First-principles data

Crystal; Symmetry; System; Functional; Remark; Formation energy [eV per atom]
Y3Au4; R-3; -; r2SCAN meta-GGA; -; -1.0
NbSeTe; P-6m2; P-6m2 ordered phase, 35% dissimilar pairs; PET-OMAD-S (machine-learned potential); doubtful: it includes the strain energy of another functional's geometry; -0.7
ZrNbMo2; P2/m; -; PET-MAD-S 1.6 (machine-learned potential); -; 0.1
HfSiCN; R3m; -; PET-OMat-S (machine-learned potential); -; -0.4
CoNi2Si6; Immm; -; DFT (PBE); doubtful: it includes the strain energy of another functional's geometry; -0.4
Cr2MoO9; Cmmm; -; DFT (PBE); -; -1.5
FeMnNi2; F-43m; -; DFT (PBEsol); not the ground state; 0.1
Ta2CrN3; Immm; -; WC; doubtful: it includes the strain energy of another functional's geometry; -0.9